Within r2SCAN-D4//ωB97X-D3(BJ), the gas-phase dissociative electron attachment e⁻ + YCl3(NMe3) → YCl3⁻ + NMe3 (remark: not checked against measurements) is found to have a thermochemical threshold at 0 K of 0.11 eV.
the gas-phase dissociative electron attachment e⁻ + PhPO3H2 → C6H6O3P⁻ (SMILES [O]P(=O)(O)c1ccccc1) + H (parent molecule: phenylphosphonic acid) was studied in CCSD(T)//ωB97X-D3(BJ) (remark: not checked against measurements), where its thermochemical threshold at 0 K equals 0.56 eV.
the gas-phase dissociative ionization e⁻ + ScEt2(OH) → ScEt2 + OH⁺ + 2 e⁻ was studied in r2SCAN-D4//ωB97X-D3(BJ) (remark: not checked against measurements), where its thermochemical threshold at 0 K equals 18.60 eV.
Within B2GP-PLYP-D3(BJ)//ωB97X-D3(BJ), the gas-phase dissociative electron attachment e⁻ + BMe2(dmp) → BMe(dmp) + CH3⁻ (dmp: 3-dimethylaminopropyl) (remark: not checked against measurements) is found to have a thermochemical threshold at 0 K of 4.01 eV.
Se(NiPr₂)⁻ formation by electron attachment to gas-phase SeCl(NiPr₂) with loss of a neutral chlorine atom was studied in r2SCAN-D4//ωB97X-D3(BJ) (remark: not checked against measurements), where its thermochemical threshold at 0 K equals 1.34 eV.
Within PBE0-D3(BJ)//ωB97X-D3(BJ), the gas-phase dissociative ionization e⁻ + Pt(OH)(hfac) → Pt(hfac)⁺ + OH + 2 e⁻ (hfac: hexafluoroacetylacetonato) (remark: not checked against measurements) is found to have a thermochemical threshold at 0 K of 11.51 eV.
the gas-phase dissociative electron attachment e⁻ + TaCl4(hfac) → TaCl3(hfac) + Cl⁻ (hfac: hexafluoroacetylacetonato) was studied in ωB97M-V//ωB97X-D3(BJ) (remark: not checked against measurements), where its thermochemical threshold at 0 K equals -0.25 eV.
the gas-phase dissociative ionization e⁻ + Pt(MeCp)HMe2 → Pt(MeCp)Me2 + H⁺ + 2 e⁻ was studied in B2GP-PLYP-D3(BJ)//ωB97X-D3(BJ) (remark: not checked against measurements), where its thermochemical threshold at 0 K equals 16.44 eV.
the gas-phase dissociative electron attachment e⁻ + SbCl2(NEtMe) → SbCl2 + NEtMe⁻ was studied in ωB97M-V//ωB97X-D3(BJ) (remark: not checked against measurements), where its thermochemical threshold at 0 K equals 1.78 eV.
Within ωB97M-V//ωB97X-D3(BJ), the gas-phase dissociative ionization e⁻ + Ti(NCO)(NMe2)3 → Ti(NCO)(NMe2)2⁺ + NMe2 + 2 e⁻ (remark: not checked against measurements) is found to have a thermochemical threshold at 0 K of 9.80 eV.
the gas-phase dissociative ionization e⁻ + GaMe3(NHMe2) → GaMe2(NHMe2) + CH3⁺ + 2 e⁻ was studied in CCSD(T)//ωB97X-D3(BJ) (remark: not checked against measurements), where its thermochemical threshold at 0 K equals 13.20 eV.
the gas-phase dissociative ionization e⁻ + ScCp2(SH) → ScCp(SH)⁺ + Cp + 2 e⁻ was studied in r2SCAN-D4//ωB97X-D3(BJ) (remark: not checked against measurements), where its thermochemical threshold at 0 K equals 10.11 eV.
the gas-phase dissociative electron attachment e⁻ + Ru(NH2)(hfac)(CO)2 → Ru(NH2)(CO)2⁻ + hfac (hfac: hexafluoroacetylacetonato) was studied in PBE0-D3(BJ)//ωB97X-D3(BJ) (remark: not checked against measurements), where its thermochemical threshold at 0 K equals 1.62 eV.
the gas-phase ion-pair formation e⁻ + PdMe2(PMe3) → PdMe2⁻ + PMe3⁺ + e⁻ was studied in B2GP-PLYP-D3(BJ)//ωB97X-D3(BJ) (remark: not checked against measurements), where its thermochemical threshold at 0 K equals 8.57 eV.
Within CCSD(T)//ωB97X-D3(BJ), the gas-phase dissociative ionization e⁻ + Mo(MeCp)(NO) → Mo(MeCp) + NO⁺ + 2 e⁻ (remark: not checked against measurements; some of this molecule's thresholds have a large triples correction; a ground state's spin is unsure; spin-contaminated) is found to have a thermochemical threshold at 0 K of 12.86 eV.
Within PBE0-D3(BJ)//ωB97X-D3(BJ), the gas-phase dissociative ionization e⁻ + P(NMe2)2 → P(NMe2) + NMe2⁺ (rearranged) + 2 e⁻ (remark: not checked against measurements) is found to have a thermochemical threshold at 0 K of 8.62 eV.
the gas-phase dissociative ionization e⁻ + AsMe2(OSiMe3) → AsMe2 + OSiMe3⁺ (rearranged) + 2 e⁻ was studied in PBE0-D3(BJ)//ωB97X-D3(BJ) (remark: not checked against measurements), where its thermochemical threshold at 0 K equals 9.64 eV.
Within B2GP-PLYP-D3(BJ)//ωB97X-D3(BJ), the gas-phase ion-pair formation e⁻ + SeMe(OtBu) → SeMe⁻ + OtBu⁺ (rearranged) + e⁻ (remark: not checked against measurements) is found to have a thermochemical threshold at 0 K of 6.48 eV.
Within B2GP-PLYP-D3(BJ)//ωB97X-D3(BJ), the gas-phase ion-pair formation e⁻ + P(NEt2)2(OH) → P(NEt2)(OH)⁻ + NEt2⁺ (rearranged) + e⁻ (remark: not checked against measurements) is found to have a thermochemical threshold at 0 K of 7.60 eV.
Within ωB97M-V//ωB97X-D3(BJ), the gas-phase dissociative electron attachment e⁻ + YCl3(NMe3) → YCl2(NMe3)⁻ + Cl (remark: not checked against measurements) is found to have a thermochemical threshold at 0 K of 5.22 eV.
the gas-phase dissociative electron attachment e⁻ + SiMe3(hfac) → SiMe2(hfac)⁻ + CH3 (hfac: hexafluoroacetylacetonato) was studied in r2SCAN-D4//ωB97X-D3(BJ) (remark: not checked against measurements), where its thermochemical threshold at 0 K equals -0.41 eV.
the gas-phase dissociative ionization e⁻ + Pt(MeCp)Me → PtMe + MeCp⁺ + 2 e⁻ was studied in CCSD(T)//ωB97X-D3(BJ) (remark: not checked against measurements; a ground state's spin is unsure), where its thermochemical threshold at 0 K equals 10.74 eV.
the gas-phase dissociative ionization e⁻ + Cu(nacnac)(N2) → Cu(nacnac) + N2⁺ + 2 e⁻ (nacnac: N,N'-dimethyl-2,4-pentanediiminato) was studied in B2GP-PLYP-D3(BJ)//ωB97X-D3(BJ) (remark: not checked against measurements), where its thermochemical threshold at 0 K equals 16.20 eV.
Within CCSD(T)//ωB97X-D3(BJ), the gas-phase dissociative electron attachment e⁻ + PCl2(OSiMe3) → PCl(OSiMe3)⁻ + Cl (remark: not checked against measurements) is found to have a thermochemical threshold at 0 K of 2.42 eV.